We ran DFT-HSE06 on AgCu (space group R-3m) and found that its compression modulus is 102 GPa.